First-principles data

* Y₃CP [Cmcm]: r2SCAN shear modulus 58.0 GPa, E 143 GPa, Poisson ratio 0.24, ρ 4.87 g/cc, bulk modulus under hydrostatic loading 89.8 GPa, universal anisotropy 0.33